Relaxed structures from a DFT study of an In vacancy near the interface of Al2O3 on In0.5Ga0.5As(110)

They can include metastable forms and reference structures, such as a clean host or a free molecule. Learned potentials proposed many of the starting structures, and made any amorphous part.

A periodic cell (Al60As54Ga30H4In23O90, charge +3), relaxed in r2SCAN:
261
Lattice="11.849 0 0 0 12.4576 0 0.4713 -0.3127 30.4117" pbc="T T T"
As 1.676 4.138 0.229
As 1.701 8.204 0.165
As 7.341 8.247 0.175
As 1.71 12.416 0.287
As 7.816 4.143 0.408
Ga 9.058 1.89 0.524
Ga 3.151 6.172 0.502
Ga 8.904 6.453 0.609
Ga 8.921 10.025 0.672
Ga 2.829 10.272 0.739
Ga 2.808 2.094 0.84
As 7.718 12.283 0.785
H 8.552 12.28 2.05
In 0.242 4.15 2.409
In 0.336 8.216 2.385
In 0.202 12.307 2.417
As 10.532 2.01 2.513
In 6.152 4.173 2.472
As 10.476 6.212 2.509
In 6.141 8.174 2.5
As 4.464 6.159 2.627
As 4.485 10.233 2.583
As 10.475 10.217 2.574
As 4.466 2.149 2.66
In 5.845 12.416 2.672
Ga 8.762 1.988 4.159
As 1.785 -0.032 4.549
As 7.72 4.106 4.645
Ga 9.191 6.133 4.606
As 7.746 8.18 4.618
As 1.787 8.257 4.589
Ga 9.08 10.267 4.59
Ga 3.08 2.099 4.727
As 1.667 4.188 4.725
Ga 3.179 6.214 4.71
Ga 3.16 10.31 4.65
As 7.644 12.351 4.672
As 0.148 3.928 6.685
In 6.089 4.072 6.727
As 10.588 6.019 6.719
As 4.54 6.181 6.741
In 0.221 8.218 6.67
In 6.145 8.247 6.695
As 4.527 10.323 6.704
As 10.38 10.299 6.7
In 0.442 12.045 6.697
In 6.071 -0.022 6.778
As 4.465 2.034 6.758
As 1.66 4.173 8.66
Ga 3.115 6.235 8.743
Ga 3.079 2.084 8.799
As 7.694 4.092 8.809
Ga 9.153 6.115 8.836
As 7.758 8.19 8.752
As 1.748 8.293 8.777
Ga 3.163 10.328 8.77
Ga 9.086 10.287 8.83
As 7.679 12.36 8.839
As 1.764 -0.025 8.856
Ga 8.784 1.995 9.302
As 4.46 6.157 10.798
In 6.114 8.194 10.836
As 4.53 10.294 10.79
In 11.989 -0.095 10.94
In 6.017 -0.026 10.944
As 4.423 2.055 10.881
In 6.063 4.099 10.941
In 11.997 4.118 10.878
As 10.415 6.179 10.931
In 0.177 8.253 10.896
As 10.388 10.306 10.879
As 10.431 2.019 11.032
As 1.796 -0.097 12.948
As 1.782 4.089 12.925
Ga 3.137 6.167 12.891
As 1.79 8.25 12.929
Ga 3.19 10.308 12.873
Ga 8.903 10.349 12.879
As 7.583 -0.009 13.022
Ga 3.127 2.008 13.036
As 7.612 4.112 13.043
Ga 9.002 6.17 13.008
As 7.621 8.22 12.958
Ga 8.967 2.032 13.103
In 11.864 -0.131 14.89
As 10.261 10.288 14.863
As 4.589 10.381 14.871
As 10.475 2.032 15.035
In 12.045 4.099 15.039
As 4.389 6.16 14.991
As 10.436 6.165 15.013
In 11.937 8.322 14.951
In 6.009 8.208 15.063
As 4.457 2.009 15.155
In 6.015 4.09 15.185
In 6.212 -0.005 15.329
Ga 2.609 6.464 16.697
Ga 3.022 10.318 16.732
As 1.629 -0.082 16.912
Ga 8.899 10.261 16.934
Ga 2.792 2.051 17.025
As 7.938 3.816 17.006
Ga 9.013 6.016 17.04
As 1.381 8.501 17.14
As 7.572 8.063 17.17
As 1.501 4.273 17.305
As 7.794 -0.027 17.432
Ga 9.638 1.714 17.386
H 4.004 10.436 17.96
H 7.14 3.996 18.28
O 3.575 6.647 18.33
O 10.313 10.001 18.278
O 10.839 2.843 18.462
O 3.387 1.46 18.883
O 9.964 5.557 18.853
O 10.465 0.513 18.991
O 4.974 4.071 19.134
Al 11.342 4.466 19.118
Al 10.959 11.357 19.202
Al 2.093 0.143 19.287
Al 3.79 5.293 19.41
Al 3.845 7.853 19.587
Al 7.019 8.45 19.62
O 5.147 9.031 19.575
Al 9.721 9.108 19.717
O 8.032 9.88 19.677
O 0.771 11.195 19.716
O 8.74 7.666 19.856
Al 11.168 1.842 19.972
Al 4.013 2.688 19.984
O 6.248 11.567 20.066
O 2.76 4.09 20.222
O 3.179 11.28 20.235
O 1.097 1.367 20.266
Al 8.978 6.036 20.25
O 2.268 8.37 20.34
Al 4.837 10.615 20.335
O 5.918 2.298 20.409
Al 6.232 4.014 20.399
O 0.68 5.696 20.394
O 7.331 5.39 20.531
O 4.506 6.507 20.531
Al 1.857 10.114 20.53
O 10.924 3.612 20.748
O 11.257 8.546 20.661
Al 6.294 0.675 20.762
O 10.053 10.763 20.754
Al 8.072 11.198 20.769
Al 0.759 7.395 20.888
O 8.029 0.527 21.096
O 6.684 7.95 21.391
Al 1.645 4.616 21.491
Al 5.925 6.323 21.611
O 10.65 1.182 21.671
O 3.536 2.147 21.666
Al 1.849 1.786 21.795
O 5.433 4.5 21.92
O 9.802 5.942 21.867
Al 11.148 9.96 21.976
O 5.225 0.411 22.085
O 1.156 9.975 22.147
O 4.954 10.184 22.106
Al 8.992 1.407 22.225
Al 10.18 4.209 22.242
O 7.735 10.484 22.399
O 1.128 3.2 22.521
O 8.721 3.143 22.604
Al 6.432 9.252 22.551
O 2.605 5.446 22.713
O 0.544 7.081 22.7
Al 11.453 0.421 23.049
O 1.401 0.5 22.956
Al 4.804 1.979 22.99
Al 10.602 7.161 22.996
O 5.179 6.6 23.177
O 10.394 8.888 23.183
Al 4.739 11.603 23.241
Al 4.306 5.033 23.339
O 11.008 11.247 23.305
O 8.907 0.439 23.709
O 11.113 4.393 23.711
Al 1.933 9.667 23.707
O 2.863 8.187 23.83
O 6.43 1.973 23.89
Al 1.939 6.624 23.908
O 4.25 3.418 24.043
Al 7.929 11.385 23.953
Al 7.575 3.31 24.106
O 3.178 10.9 24.127
O 4.075 0.746 24.17
O 6.109 8.744 24.188
O 6.229 11.685 24.209
Al 0.443 2.998 24.285
O 11.158 1.563 24.354
Al 4.502 7.657 24.404
Al 2.331 0.566 24.481
O 10.098 6.715 24.618
Al 10.69 10.044 24.607
O 6.894 4.755 24.661
O 3.58 6.032 24.914
O 0.669 9.687 24.915
O 2.034 2.237 24.976
O 8.839 10.277 24.97
Al 9.49 1.285 25.214
Al 11.204 5.341 25.25
Al 5.993 0.692 25.258
O 8.801 2.924 25.347
O 0.884 6.393 25.388
Al 3.679 2.784 25.574
O 12.047 3.838 25.849
Al 6.527 8.514 25.902
O 2.039 -0.202 26.035
O 7.693 0.479 25.964
Al 3.298 11.008 25.958
O 7.494 7.014 26.077
Al 9.244 7.031 26.147
O 4.795 8.184 26.137
Al 6.821 5.315 26.291
O 4.889 11.445 26.34
O 5.004 1.807 26.353
O 10.751 10.322 26.4
Al 3.77 5.613 26.64
O 2.983 3.987 26.737
O 10.179 5.654 26.761
O 2.496 9.704 26.832
Al 0.64 9.94 26.766
Al 8.947 10.097 26.79
O 10.072 1.412 26.87
O 7.104 9.813 26.947
Al 8.956 3.045 27.148
O 5.354 5.434 27.11
Al 1.17 6.806 27.131
Al 1.307 3.668 27.203
O 9.423 8.365 27.286
O 2.883 6.956 27.447
O 7.705 4.303 27.487
Al 3.714 8.563 27.526
O 12.14 8.266 27.589
Al 7.879 0.335 27.722
Al 5.719 10.722 27.715
Al 1.746 0.337 27.775
O 0.936 1.993 27.821
O 0.737 5.252 27.951
O 0.495 11.475 27.965
O 9.04 11.468 27.985
Al 4.937 1.206 28.09
Al 11.076 1.864 28.214
O 6.252 -0.13 28.32
O 3.357 0.582 28.275
O 8.018 1.984 28.283
O 10.374 3.501 28.322
Al 10.848 5.198 28.332
O 4.696 9.575 28.535
Al 10.648 8.245 28.597
Al 10.704 11.476 28.731
Al 6.912 3.316 28.835
O 5.402 2.552 29.07
O 10.504 6.593 29.353
O 10.683 0.713 29.485
O 10.566 9.81 29.475
H 4.727 5.819 29.807

A periodic cell (Al60As54Ga30H4In23O90, charge +2, net moment 1 μB), relaxed in r2SCAN:
261
Lattice="11.849 0 0 0 12.4576 0 0.4713 -0.3127 30.4117" pbc="T T T"
As 1.691 8.23 0.165
As 7.395 8.249 0.183
As 1.66 4.143 0.255
As 1.689 12.399 0.297
As 7.842 4.143 0.425
Ga 3.12 6.184 0.453
Ga 9.126 1.925 0.637
Ga 8.944 6.441 0.661
Ga 8.962 10.029 0.709
Ga 2.782 2.078 0.811
Ga 2.825 10.28 0.79
As 7.789 12.294 0.82
H 8.619 12.306 2.087
In 0.287 8.195 2.366
In 0.189 12.336 2.438
In 6.211 4.156 2.521
As 4.502 6.15 2.541
In 6.153 8.218 2.486
As 10.567 2.044 2.637
As 4.501 2.125 2.592
In 0.405 4.114 2.582
As 10.511 6.144 2.562
As 10.474 10.222 2.628
As 4.481 10.259 2.619
In 5.938 12.398 2.709
Ga 9.108 2.024 4.646
As 7.744 4.089 4.631
Ga 9.14 6.146 4.625
Ga 3.43 6.565 4.631
As 7.715 8.198 4.625
As 1.715 8.261 4.593
As 1.709 12.324 4.616
As 7.684 -0.046 4.708
Ga 3.352 1.632 4.664
Ga 3.133 10.29 4.688
Ga 9.045 10.297 4.654
As 0.168 4.068 6.533
In 0.158 -0.044 6.74
In 6.126 4.076 6.687
As 4.475 6.122 6.748
In 0.152 8.2 6.709
In 6.11 8.222 6.71
As 4.5 10.302 6.726
As 10.405 10.31 6.707
In 6.092 -0.07 6.791
As 4.457 2.034 6.768
As 10.459 2.122 6.782
As 10.47 6.021 6.769
As 1.533 4.081 8.674
Ga 2.994 6.158 8.748
As 7.688 -0.047 8.843
Ga 2.992 2.011 8.799
As 7.628 4.073 8.831
As 7.705 8.201 8.775
As 1.707 8.257 8.785
Ga 3.116 10.305 8.78
Ga 9.033 10.311 8.781
As 1.717 12.361 8.812
Ga 9.032 2.045 8.874
Ga 9.04 6.104 8.86
As 4.404 6.124 10.774
In 6.042 8.184 10.836
As 4.499 10.301 10.791
As 10.344 10.314 10.849
In 11.963 -0.077 10.906
In 6.018 -0.023 10.902
As 4.377 2.028 10.864
As 10.351 1.994 10.942
In 6.016 4.069 10.922
In 11.922 4.07 10.916
As 10.365 6.161 10.928
In 11.961 8.248 10.891
As 1.752 -0.11 12.94
As 1.747 4.077 12.93
Ga 3.091 6.158 12.87
As 1.749 8.245 12.915
As 7.578 8.207 12.948
Ga 3.158 10.304 12.866
Ga 8.87 10.338 12.851
As 7.549 -0.023 13.012
Ga 3.088 1.989 13.018
Ga 8.947 2.012 13.018
As 7.575 4.091 13.023
Ga 8.959 6.153 12.993
As 10.231 10.278 14.845
In 11.829 -0.133 14.878
In 11.906 8.31 14.938
As 4.55 10.374 14.879
As 10.434 2.027 14.996
In 12.016 4.085 15.038
As 4.359 6.151 14.972
As 10.404 6.153 14.999
As 4.43 1.994 15.142
In 5.978 8.203 15.057
In 5.987 4.077 15.161
In 6.194 -0.017 15.318
Ga 2.59 6.456 16.686
Ga 2.977 10.298 16.733
As 1.594 -0.088 16.916
Ga 8.89 10.261 16.924
Ga 2.775 2.038 17.014
As 7.912 3.817 16.994
Ga 8.995 6.014 17.025
As 1.339 8.476 17.137
As 7.555 8.06 17.166
Ga 9.604 1.73 17.35
As 1.484 4.263 17.306
As 7.782 -0.029 17.43
H 3.941 10.394 17.979
H 7.135 3.984 18.284
O 3.566 6.646 18.32
O 10.309 9.997 18.273
O 10.813 2.829 18.452
O 9.956 5.548 18.848
O 3.381 1.455 18.882
O 10.452 0.501 19.003
O 4.967 4.069 19.128
Al 11.329 4.449 19.097
Al 10.962 11.351 19.193
Al 2.089 0.142 19.283
Al 3.781 5.291 19.398
Al 3.845 7.854 19.573
Al 7.02 8.448 19.613
O 5.148 9.032 19.575
Al 9.722 9.106 19.714
O 8.031 9.877 19.679
O 0.772 11.188 19.72
O 8.743 7.664 19.856
Al 11.157 1.832 19.963
Al 4.009 2.685 19.98
O 6.249 11.566 20.068
O 2.759 4.088 20.222
Al 8.979 6.033 20.247
O 3.182 11.284 20.243
O 1.092 1.364 20.266
O 2.274 8.371 20.337
Al 4.839 10.615 20.336
O 5.918 2.297 20.404
Al 6.229 4.015 20.388
O 0.686 5.701 20.401
O 7.33 5.389 20.528
O 4.506 6.505 20.518
Al 1.864 10.114 20.531
O 10.924 3.61 20.738
O 11.262 8.546 20.661
Al 6.299 0.676 20.759
O 10.054 10.757 20.753
Al 8.08 11.198 20.765
Al 0.764 7.397 20.887
O 8.031 0.527 21.102
O 6.684 7.949 21.386
Al 1.645 4.617 21.488
Al 5.924 6.323 21.601
O 10.652 1.186 21.678
O 3.538 2.144 21.667
Al 1.848 1.785 21.791
O 5.431 4.5 21.913
O 9.805 5.94 21.866
Al 11.154 9.958 21.971
O 5.234 0.414 22.087
O 1.164 9.973 22.148
O 4.961 10.185 22.107
Al 8.994 1.407 22.231
Al 10.187 4.207 22.237
O 7.742 10.484 22.397
O 1.128 3.2 22.519
Al 6.44 9.251 22.546
O 8.728 3.143 22.608
O 2.606 5.444 22.713
O 0.549 7.085 22.703
O 1.405 0.503 22.96
Al 4.81 1.979 22.992
Al 10.606 7.159 22.996
Al 11.456 0.422 23.051
O 5.181 6.599 23.169
O 10.4 8.887 23.181
Al 4.747 11.606 23.242
Al 4.307 5.033 23.333
O 11.014 11.246 23.301
O 8.915 0.439 23.716
O 11.116 4.396 23.711
Al 1.944 9.669 23.707
O 2.872 8.188 23.827
O 6.437 1.972 23.897
Al 1.944 6.626 23.907
O 4.259 3.42 24.043
Al 7.938 11.382 23.952
Al 7.584 3.307 24.113
O 3.19 10.899 24.13
O 4.078 0.747 24.17
O 6.122 8.74 24.183
O 6.238 11.686 24.208
Al 0.447 3.001 24.286
O 11.165 1.562 24.361
Al 4.512 7.657 24.401
Al 2.334 0.574 24.485
O 10.104 6.719 24.622
Al 10.699 10.043 24.603
O 6.912 4.759 24.664
O 3.586 6.033 24.911
O 0.68 9.689 24.914
O 2.041 2.245 24.975
O 8.847 10.275 24.969
Al 9.497 1.281 25.227
Al 5.999 0.683 25.271
Al 11.21 5.345 25.252
O 8.811 2.922 25.354
O 0.891 6.397 25.388
Al 3.688 2.789 25.576
O 12.055 3.843 25.848
Al 6.539 8.519 25.9
O 2.052 -0.193 26.041
O 7.705 0.475 25.974
Al 3.311 11.019 25.961
O 7.509 7.021 26.082
O 4.804 8.19 26.129
Al 9.259 7.041 26.158
Al 6.836 5.32 26.294
O 4.904 11.467 26.336
O 5.013 1.813 26.354
O 10.76 10.323 26.389
Al 3.776 5.617 26.637
O 2.99 3.992 26.736
O 10.196 5.664 26.769
O 2.507 9.714 26.831
Al 0.646 9.948 26.767
Al 8.964 10.105 26.794
O 10.084 1.415 26.881
O 7.118 9.823 26.941
O 5.363 5.444 27.099
Al 1.176 6.812 27.133
Al 8.971 3.051 27.154
Al 1.312 3.67 27.204
O 9.436 8.374 27.298
O 2.891 6.963 27.441
O 7.719 4.311 27.492
Al 3.725 8.569 27.521
O 12.148 8.273 27.589
Al 7.899 0.341 27.735
Al 5.735 10.733 27.711
Al 1.754 0.342 27.789
O 0.942 1.999 27.827
O 0.75 5.255 27.952
O 0.499 11.479 27.962
O 9.062 11.472 27.996
Al 4.952 1.219 28.095
Al 11.082 1.867 28.236
O 6.266 -0.122 28.321
O 3.368 0.601 28.279
O 8.032 1.991 28.284
O 10.387 3.509 28.322
Al 10.861 5.205 28.345
O 4.715 9.58 28.516
Al 10.662 8.252 28.614
Al 10.721 11.488 28.768
Al 6.94 3.321 28.853
O 5.423 2.566 29.068
O 10.527 6.6 29.365
O 10.71 0.721 29.512
O 10.592 9.816 29.491
H 4.709 5.846 29.77

A periodic cell (Al60As54Ga30H4In23O90, net moment 1 μB), relaxed in r2SCAN:
261
Lattice="11.849 0 0 0 12.4576 0 0.4713 -0.3127 30.4117" pbc="T T T"
As 1.679 4.179 0.249
As 1.716 8.286 0.175
As 7.359 8.274 0.206
As 1.706 0.048 0.321
As 7.804 4.157 0.461
Ga 3.149 6.223 0.532
Ga 9.057 1.915 0.673
Ga 8.9 6.463 0.658
Ga 8.949 10.036 0.754
Ga 2.794 10.354 0.829
As 7.716 12.29 0.831
Ga 2.83 2.164 0.928
H 8.537 12.295 2.105
In 0.224 4.156 2.443
In 0.363 8.249 2.425
As 10.492 6.261 2.505
In 6.059 8.227 2.501
In 0.199 12.375 2.482
As 10.511 2.048 2.628
In 6.218 4.247 2.623
As 10.481 10.258 2.648
As 4.512 2.192 2.708
As 4.429 6.171 2.661
As 4.414 10.278 2.667
In 5.862 -0.021 2.776
As 7.671 8.333 4.586
As 1.756 12.363 4.619
As 7.68 0.067 4.709
Ga 9.091 2.167 4.678
As 1.666 4.053 4.743
As 7.878 4.327 4.706
Ga 3.075 6.196 4.728
Ga 9.348 6.476 4.719
Ga 3.014 10.218 4.73
Ga 9.016 10.413 4.679
Ga 3.099 2 4.76
As 1.582 8.161 4.751
In 11.305 7.659 6.544
As 10.569 2.086 6.728
In 6.16 4.138 6.71
As 0.124 4.201 6.71
As 4.488 6.159 6.733
In 6.087 8.244 6.679
As 10.389 10.244 6.704
As 4.466 10.304 6.716
In 0.172 12.308 6.691
In 6.071 -0.063 6.778
As 4.526 2.049 6.766
As 1.486 8.139 8.533
As 1.666 4.013 8.659
Ga 2.998 6.191 8.697
Ga 2.992 10.19 8.695
Ga 9.027 10.38 8.748
As 7.707 0.02 8.811
Ga 3.097 1.954 8.78
Ga 9.087 2.113 8.8
As 7.781 4.211 8.777
Ga 9.203 6.318 8.798
As 7.683 8.29 8.762
As 1.732 12.339 8.781
As 4.416 6.136 10.744
As 4.447 10.284 10.722
In 6.023 -0.049 10.846
In 6.09 4.109 10.824
In 11.967 4.088 10.842
In 6.039 8.204 10.815
In 0.175 8.252 10.801
As 10.373 10.313 10.818
In 11.979 -0.071 10.861
As 4.445 2.043 10.868
As 10.384 2.015 10.898
As 10.415 6.189 10.95
Ga 3.122 6.168 12.838
Ga 3.181 10.319 12.829
Ga 8.914 10.343 12.815
As 1.775 -0.09 12.911
As 1.771 4.088 12.9
As 7.605 8.215 12.925
As 1.78 8.26 12.869
As 7.569 -0.029 12.971
Ga 3.124 2.005 12.991
Ga 8.965 2.02 12.95
As 7.597 4.105 12.985
Ga 8.993 6.162 12.983
In 11.855 -0.119 14.847
As 10.26 10.284 14.832
In 11.953 8.326 14.899
As 4.578 10.39 14.853
As 10.449 2.041 14.951
In 12.042 4.094 15.001
As 4.38 6.159 14.957
As 10.437 6.171 15.007
In 6.004 8.212 15.023
As 4.451 1.991 15.139
In 6 4.078 15.104
In 6.239 -0.012 15.284
Ga 2.614 6.458 16.669
Ga 3.023 10.32 16.718
As 1.601 -0.088 16.915
Ga 8.924 10.268 16.908
Ga 2.795 2.031 17.004
As 7.917 3.846 16.968
Ga 9.023 6.034 17.015
As 1.383 8.492 17.115
As 7.569 8.069 17.158
Ga 9.577 1.794 17.276
As 1.494 4.26 17.296
As 7.813 -0.015 17.421
H 3.987 10.441 17.968
H 7.152 3.969 18.271
O 3.579 6.633 18.317
O 10.326 9.981 18.278
O 10.806 2.808 18.442
O 3.395 1.442 18.893
O 9.968 5.537 18.856
O 10.455 0.473 19.043
O 4.976 4.055 19.135
Al 11.331 4.424 19.078
Al 10.977 11.335 19.198
Al 2.097 0.134 19.281
Al 3.783 5.274 19.392
Al 3.853 7.839 19.569
Al 7.032 8.436 19.607
O 5.153 9.02 19.573
Al 9.733 9.094 19.715
O 8.04 9.866 19.676
O 0.785 11.171 19.727
O 8.754 7.652 19.87
Al 11.156 1.811 19.957
Al 4.016 2.671 19.988
O 6.26 11.556 20.068
O 2.769 4.073 20.228
O 3.193 11.272 20.246
O 1.099 1.352 20.269
Al 8.992 6.019 20.251
O 2.288 8.358 20.343
Al 4.848 10.604 20.33
O 5.929 2.287 20.416
Al 6.236 4.004 20.395
O 0.707 5.693 20.412
O 7.339 5.377 20.532
O 4.51 6.49 20.517
Al 1.878 10.101 20.537
O 10.933 3.596 20.731
O 11.278 8.531 20.662
Al 6.306 0.663 20.766
O 10.062 10.732 20.759
Al 8.095 11.188 20.761
Al 0.78 7.385 20.896
O 8.038 0.514 21.114
O 6.686 7.938 21.384
Al 1.655 4.604 21.493
Al 5.926 6.313 21.603
O 10.661 1.187 21.693
O 3.542 2.135 21.676
Al 1.85 1.773 21.797
O 5.438 4.491 21.919
O 9.818 5.923 21.871
Al 11.169 9.942 21.971
O 5.233 0.4 22.086
O 4.967 10.174 22.106
Al 9.002 1.398 22.238
Al 10.204 4.189 22.239
O 1.18 9.956 22.154
O 7.751 10.469 22.391
O 1.132 3.19 22.525
Al 6.446 9.241 22.546
O 8.736 3.134 22.612
O 2.615 5.431 22.72
O 0.56 7.072 22.71
O 1.408 0.491 22.966
Al 4.813 1.963 23.002
Al 10.618 7.144 23.002
Al 11.459 0.413 23.063
O 5.186 6.588 23.173
O 10.411 8.872 23.178
Al 4.75 11.593 23.246
Al 4.315 5.02 23.342
O 11.027 11.232 23.297
O 8.929 0.428 23.72
O 11.123 4.38 23.721
Al 1.956 9.657 23.72
O 2.882 8.174 23.828
O 6.444 1.956 23.896
Al 1.952 6.613 23.917
Al 7.951 11.37 23.944
Al 7.588 3.293 24.118
O 4.265 3.408 24.051
O 3.199 10.887 24.144
O 4.079 0.729 24.17
O 6.129 8.729 24.183
O 6.253 11.678 24.194
Al 0.457 2.986 24.303
O 11.173 1.548 24.377
Al 4.518 7.644 24.408
Al 2.334 0.557 24.496
O 10.113 6.706 24.624
Al 10.71 10.029 24.6
O 6.917 4.748 24.664
O 3.589 6.019 24.914
O 0.686 9.667 24.915
O 2.051 2.232 24.972
O 8.857 10.262 24.957
Al 9.496 1.269 25.242
Al 6.001 0.655 25.285
Al 11.22 5.33 25.264
O 8.814 2.913 25.359
O 0.896 6.39 25.394
Al 3.69 2.78 25.588
O 12.073 3.833 25.861
Al 6.544 8.509 25.904
O 2.032 -0.209 26.047
O 7.718 0.466 25.975
Al 3.319 11.03 25.986
O 7.514 7.011 26.08
O 4.81 8.176 26.13
Al 9.265 7.031 26.161
O 5.024 1.809 26.347
Al 6.842 5.309 26.297
O 4.931 11.472 26.308
O 10.769 10.331 26.373
Al 3.772 5.606 26.646
O 2.985 3.981 26.745
O 10.19 5.644 26.766
O 2.515 9.71 26.832
Al 0.65 9.95 26.774
Al 8.978 10.104 26.786
O 10.083 1.414 26.893
O 7.131 9.822 26.923
O 5.363 5.434 27.086
Al 1.174 6.814 27.144
Al 8.976 3.05 27.165
Al 1.311 3.663 27.245
O 9.447 8.375 27.282
O 2.891 6.958 27.436
O 7.724 4.31 27.498
Al 3.729 8.564 27.531
O 12.145 8.276 27.586
Al 7.919 0.343 27.743
Al 5.755 10.738 27.695
Al 1.752 0.319 27.837
O 0.94 1.981 27.841
O 0.74 5.261 27.955
O 0.495 11.455 27.983
O 9.071 11.465 27.989
Al 4.962 1.217 28.094
O 3.396 0.549 28.218
O 6.279 -0.119 28.307
Al 11.078 1.854 28.262
O 8.033 1.994 28.29
O 10.395 3.505 28.327
Al 10.851 5.206 28.356
O 4.738 9.585 28.483
Al 10.657 8.257 28.621
Al 10.717 11.479 28.802
Al 6.943 3.325 28.877
O 5.419 2.575 29.048
O 10.508 6.611 29.343
O 10.693 0.704 29.52
O 10.578 9.809 29.498
H 4.704 5.875 29.809
